First-principles data

compound & system & theory & remark & result \\
\hline
m-HfO2(-111) with surface hydroxyls present as bridging OH (2.3 nm⁻²) and terminal OH (2.3 nm⁻²) & reaction O-H* + HfCl4 → O-HfCl3* + HCl at a full inhibitor layer of (dimethylamino)trimethylsilane (bound by SiMe3(NMe2) + H* → SiC3H9* + C2H7N; 3.1 per nm²), less one molecule per cell,, A = 1.31 nm², P = 10 Pa & transition-state theory on HSE06-D3(BJ)//r2SCAN+rVV10 & not checked against measurements; from a constrained structure, not a true saddle; the reference layer relaxed to a lower form; with estimated vibrations & log10 of net reaction events per site per second at 150 °C, disregarding competing reactions -3.6; log10 of net reaction events per site per second at 250 °C, disregarding competing reactions -0.3; log10 of net reaction events per site per second at 350 °C, disregarding competing reactions 1.9 \\
methylated amorphous SiO2 (a model of SiOCH), with 2.8 Si-CH3 and 1.4 OH per nm², carrying the product of O-H* + Ru(EtCp)(NC4H4) → O-Ru(EtCp)* + pyrrole & reaction Ru(EtCp)* + H2 → RuH* + EtCpH, A = 1.45 nm², P = 10 Pa & transition-state theory on optB88-vdW//r2SCAN+rVV10 & not checked against measurements; from a constrained structure, not a true saddle; one patch of a glass that a learned potential made; the adsorbed and transition states count from slightly different forms of the surface; the reference surface relaxed to a lower form; the slab may have a lower form; with estimated vibrations & log10 of net reaction events per site per second at 150 °C, disregarding competing reactions -32.8; log10 of net reaction events per site per second at 250 °C, disregarding competing reactions -24.9; log10 of net reaction events per site per second at 350 °C, disregarding competing reactions -19.6; log10 of net reaction events per site per second at 450 °C, disregarding competing reactions -15.8 \\
TiN(100) (clean surface) & reaction Co(CO)3(NO) → O* + C3CoNO3* at a full inhibitor layer of aniline (bound by aniline → C6H6N* + ½ H2; 4.5 per nm²), A = 1.78 nm², P = 10 Pa & transition-state theory on rev-vdW-DF2//r2SCAN+rVV10 & not checked against measurements; with estimated vibrations & log10 of net reaction events per site per second at 150 °C, disregarding competing reactions -28.9; log10 of net reaction events per site per second at 250 °C, disregarding competing reactions -23.8; log10 of net reaction events per site per second at 350 °C, disregarding competing reactions -20.8 \\
clean (0001) facet of Ru & reaction [C5H7O2]* + HfCp2Me2 → Me* + [C5H7O2]Hf(C5H5)2Me* (HfCp2Me2 = bis(cyclopentadienyl)dimethylhafnium) at a full inhibitor layer of acetylacetone (enol) (bound by Hacac → C5H7O2* + ½ H2; 2.5 per nm²), less one molecule per cell,, A = 1.57 nm², P = 10 Pa & transition-state theory on r2SCAN+rVV10 & not checked against measurements; from a constrained structure, not a true saddle; the product can fall back, so it assumes a further step that takes 1 s; with estimated vibrations & log10 of net reaction events per site per second at 150 °C, disregarding competing reactions 2.6; log10 of net reaction events per site per second at 250 °C, disregarding competing reactions 1.6; log10 of net reaction events per site per second at 350 °C, disregarding competing reactions -0.1 \\